Calculated properties

rev-vdW-DF2 run on Ta2InAl [I-4m2, No. 119] finished: formation energy = 0.12 eV/atom
HISS run on K2V2Br5Cl [Amm2, No. 38] (remark: not the ground state) finished: largest spin moment on one atom = 2.662 μB